DFT results

According to DFT (PBEsol), S-site Cl in Na₃VO₃S (R3c) (1 in 4) has an energy of substitution of 0.38 eV. According to DFT (PBEsol), Tl-site In in TlPO₄ (Cmcm) (1 in 6) has an energy of substitution of -2.55 eV. According to MACE-MPA-0+D3(BJ) (machine-learned potential), S-site Cl in W₂SSeTe₂ (P3m1) (1 in 4) has an energy of substitution of 0.64 eV. At the r2SCAN meta-GGA level, Cd-site Ga in chalcopyrite CdSnAs₂ (1 in 8) (remark: doubtful) shows an energy of substitution of 0.16 eV. At the HSE06 hybrid DFT level, Sb substituting for Cu in LaCuO3 (R-3c) (1 in 8) (remark: doubtful: it includes the strain energy of another functional's geometry) shows an energy of substitution of -4.98 eV. At the DFT (PBEsol) level, Li-site Pd in trigonal LiNbO₃ (1 in 14) shows an energy of substitution of 5.35 eV. According to r2SCAN+D3(BJ)+SOC, In-site Sn in Sr₂MgIn₂ (P4/mbm) (1 in 12) (remark: doubtful: it includes the strain energy of another functional's geometry) has an energy of substitution of -0.55 eV. According to r2SCAN meta-GGA, P substituting for Te in Ti3S5Te (P3m1) (1 in 4) (remark: doubtful: it includes the strain energy of another functional's geometry) has an energy of substitution of 0.67 eV. At the HSE06 hybrid DFT level, Ti-site Sc in ordered Hf₀.₅Ti₀.₅O₂ (Pnc2) (1 in 4) (remark: doubtful: it includes the strain energy of another functional's geometry) shows an energy of substitution of 2.25 eV. According to vdW-DF2, Ge-site Bi (site 8 of 12) in ordered Sn₀.₁₂₅Ge₀.₇₅Si₀.₁₂₅ (P3m1) (1 in 36) has an energy of substitution of 0.93 eV. According to r2SCAN meta-GGA, Ge-site Sb in Mn₃GeC (R3̄m) (1 in 7) has an energy of substitution of 0.37 eV. According to DFT-LDA, Cu-site Ni in SrAuCuSi₂ (I4̄m2) (1 in 5) (remark: doubtful: it includes the strain energy of another functional's geometry) has an energy of substitution of -0.32 eV. At the HSE06 hybrid DFT level, Al-site Ni in zinc-blende AlAs (F4̄3m) (1 in 16) (remark: doubtful: it includes the strain energy of another functional's geometry) shows an energy of substitution of 2.17 eV. At the DFT (PBEsol) level, Rh-site Ni in a sheet of RhSbS₃ (1 in 8) shows an energy of substitution of 0.64 eV. At the SevenNet-l3i5 (machine-learned potential) level, Sn substituting for Pd in δ-Pd2Al3 (P-3m1) (1 in 18) shows an energy of substitution of 2.82 eV. At the DFT-LDA level, Pb substituting for Al (next to 4 As) in GaAl3PAs3 (Amm2) (1 in 18) (remark: doubtful: it includes the strain energy of another functional's geometry) shows an energy of substitution of 2.23 eV. According to r2SCAN+D3(BJ), Cd-site Ag (site 3 of 3) in Cd₃Ga₂HfO₈ (P1) (1 in 6) (remark: doubtful: it includes the strain energy of another functional's geometry) has an energy of substitution of 2.82 eV. According to r2SCAN meta-GGA, Cr-site Cu in CrRh₂Sb (I4/mmm) (1 in 8) has an energy of substitution of 0.24 eV. According to r2SCAN+SOC, Al-site Ge in NbAuAl (P6̄m2) (1 in 12) (remark: doubtful: it includes the strain energy of another functional's geometry) has an energy of substitution of 0.58 eV. At the HSE06 hybrid DFT level, Al-site Zn (next to 6 Al and 8 Ru) in Ru₃CuAl₄ (Pmmm) (1 in 16) shows an energy of substitution of 1.92 eV. At the r2SCAN meta-GGA level, Cu-site Pt (next to 10 Co and 2 Cu) in Co₃Cu₂ (Cm) (1 in 12) shows an energy of substitution of -0.65 eV. At the r2SCAN meta-GGA level, Li substituting for Cu (4-fold site) in La2PdCu3Al4 (C222) (1 in 9) (remark: doubtful: it includes the strain energy of another functional's geometry) shows an energy of substitution of 0.37 eV. At the HSE06 hybrid DFT level, Ca-site Hf in CaCuPtGe₂ (I4̄m2) (1 in 5) (remark: doubtful: it includes the strain energy of another functional's geometry) shows an energy of substitution of 0.93 eV. According to GAM, V substituting for Mo in MoN (P3m1) (1 in 18) (remark: doubtful: it includes the strain energy of another functional's geometry) has an energy of substitution of -1.85 eV. At the HSE06 hybrid DFT level, Ta-site Sn in TaS₂ (R3̄m) (1 in 8) (remark: doubtful: it includes the strain energy of another functional's geometry) shows an energy of substitution of 3.42 eV. At the HSE06 hybrid DFT level, P substituting for Se in MgCd5SeTe5 (Pm) (1 in 4) (remark: doubtful: it includes the strain energy of another functional's geometry) shows an energy of substitution of 2.57 eV. According to DFT (PBEsol), O-site As (site 3 of 3) in Sr₂SnO₄ (P4₂/ncm) (1 in 16) has an energy of substitution of 6.02 eV. At the DFT (PBEsol) level, Pt-site Cu in Pt₂Al (Fm3̄m) (1 in 16) shows an energy of substitution of 1.05 eV. At the HSE06 hybrid DFT level, Zr-site Mo in Hf₂ZrS₃Se₃ (R3) (1 in 4) (remark: doubtful: it includes the strain energy of another functional's geometry) shows an energy of substitution of 4.10 eV. At the AM05 level, Bi substituting for Se in Ag2HgGeS2Se2 (Fmm2) (1 in 8) (remark: doubtful: it includes the strain energy of another functional's geometry) shows an energy of substitution of 1.24 eV. According to HSE06 hybrid DFT, Os-site Mo in Os₂B₃ (P6₃/mmc) (1 in 16) (remark: doubtful) has an energy of substitution of -0.72 eV. At the SevenNet-0 (machine-learned potential) level, O-site Se in Zr₃O (P6₃22) (1 in 6) shows an energy of substitution of 4.22 eV.